DFT results

We ran r2SCAN+rVV10//rev-vdW-DF2 on the splitting of surface-bound BH2N(C(CH3)(NCH3))(CH3) into surface-bound BHN(C(CH3)(NCH3))(CH3) and one hydrogen adatom on the (10-15) face of ruthenium (remark: not checked against measurements; a bond is so stretched that an adsorbate may be little more than its pieces) and found that its reaction energy relative to isolated adsorbed species, without coadsorbate interactions is -0.37 eV. We ran r²SCAN on a Zn atom (bonded to 3 O and 1 H; to 4 O without the defect; 1.72 Å from the defect) at interstitial H (charge -1; as H on metal; nearest metals Zn at 1.7 Å, Zn at 1.7 Å, Zn at 2.8 Å, Ga at 2.8 Å and Zn at 3.1 Å) in amorphous oxide of Ga and Zn in the atomic ratio 1:2 (remark: not checked against measurements; a learned potential made the glass; usually not the lowest form at this charge; without the cell's charged background, about 0.2 eV higher per unit of positive charge; with the core hole its sign may differ) and found that its initial-state Zn 1s core-level shift (CLS) from the mean Zn binding energy in the defect-free film is 0.10 eV and its initial-state zinc 1s core-electron binding energy minus that of the same atom without the defect is -0.13 eV. We ran HSE06 on r2SCAN geometries on an O atom (bonded to 1 In and 2 Zn; to 1 In and 3 Zn without the defect; 2.89 Å from the defect) at interstitial H (charge +1; as a hydroxyl; nearest metals In at 2.6 Å, In at 2.6 Å, Zn at 2.7 Å, Zn at 2.8 Å and Zn at 3.0 Å) in amorphous In-Zn oxide (In:Zn = 2:1) (remark: such values missed their lab check; a learned potential made the glass; includes a lasting rearrangement of the glass) and found that its C_Q(¹⁷O) is 4.18 MHz. We ran unimolecular rate theory on ωB97M-V//PBE0-D3(BJ) on gaseous WCl6 (10 Pa in 100 Pa N2) (remark: this method missed its lab check on main-group rates; spin-orbit coupling is treated only roughly) and found that its log10 of an upper bound on the total one-step unimolecular decomposition rate in s⁻¹ at 100 °C is -7.5, its log10 of an upper bound on the total one-step unimolecular decomposition rate in s⁻¹ at 200 °C is -2.4, its log10 of an upper bound on the total one-step unimolecular decomposition rate in s⁻¹ at 300 °C is 0.5, its log10 of an upper bound on the total one-step unimolecular decomposition rate in s⁻¹ at 400 °C is 2.3 and its lower-limit temperature for total one-step unimolecular decomposition at 0.01 s⁻¹ is 210 °C. When the reaction Si2H6(g) → Si2H5* + H* (dissociative adsorption) at the two atoms of one dimer (bare Ge and bare Ge) on clean Ge-terminated Si(001)-(2×1) (2.36 nm² surface cell) is calculated with transition-state theory on rev-vdW-DF2//r2SCAN+rVV10 (remark: r2SCAN+rVV10 missed its lab check on barriers), the decadic logarithm of the rate per available site in 1/s, from the gas phase over the barrier, at 1 Torr and 400 °C is 0.6, the decadic logarithm of the rate per available site in 1/s, from the gas phase over the barrier, at 1 Torr and 600 °C is 0.9, the decadic logarithm of the rate per available site in 1/s, from the gas phase over the barrier, at 1 Torr and 800 °C is 1.1, the decadic logarithm of the rate per available site in 1/s, from the gas phase over the barrier, at 1 Torr and 1000 °C is 1.3, the log10 of the rate constant in s⁻¹ from the adsorbed state at 400 °C is 7.7 and the log10 of the rate constant in s⁻¹ from the adsorbed state at 600 °C is 8.6. When a surface Ti atom (bonded to 8 Si, and to 5 C of the adsorbate; 0.5 Å above the adsorbate-free surface's top heavy atom) beside intact adsorbed CoCp2 on bare C54-TiSi2(001) (coverage 0.64 per nm²) is calculated with RPBE ΔSCF on r2SCAN+rVV10 geometries (remark: its lab check passed, but had no case like this; the thin slab distorts; the surface is metastable, as it has a lower form; partly dissociated, with a bond stretched by over 18%), the Ti 2p3/2 core-level shift with respect to the substrate line is 0.99 eV. We ran HSE06 (relaxed in HSE06) on oxygen vacancy in amorphous In–Ga–Zn–O (In:Ga:Zn = 1:1:2) (N = 162 atoms, sample 7) (remark: a learned potential made the glass; not checked against measurements; the RPA puts such levels lower in energy) and found that its E_CBM − ε(+2/0), each charge state in its own ground-state site is -0.08 eV. We ran HSE06-D3(BJ)//r2SCAN+rVV10 on the reaction Al(NMe2)* + F* + Ga(NMe2)3(g) → Al(NMe2)2* + GaF(NMe2)2(g) at a top Al atom (originally bonded to 4 F and 2 O) on amorphous AlOF (in a rebuilt form of the surface, 1.39 nm² cell) (remark: not checked against measurements; one site of one small amorphous model) and found that its energy of reaction for ligand uptake is 0.15 eV.